First-principles data

| compound | symmetry | case | theory | strain along the (11-20) plane normal [%] |
|---|---|---|---|---|
| CsSrCO3F | P-6m2 | -0.75% biaxial strain in the (11-20) plane | r2SCAN | 0.570 |
| intermetallic Ni2In3 | P-3m1 | biaxially strained by +1% in the (11-20) plane | r2SCAN | -0.846 |
| InAl5AsSb5 | P3m1 | +3% biaxial strain in the (11-20) plane | HSE06 | -1.580 |
| rhombohedral CuScO2 | - | biaxially strained by +1% in the (11-20) plane | HSE06 | -0.706 |
| ordered In0.5Al0.5N | P3m1 | biaxially strained by -1% in the (11-20) plane | r2SCAN | 0.798 |
| Ga4ZnP4S | R3m | biaxially strained by +0.5% in the (11-20) plane | r2SCAN | -0.263 |